DFT results

r2SCAN+rVV10 gives Rb2NaVCl6 (space group Fm-3m) a formation energy from the elements of -2.09 eV atom⁻¹.

r2SCAN meta-GGA gives LiZrRhPb (space group F-43m) a formation energy from the elements of -0.61 eV atom⁻¹.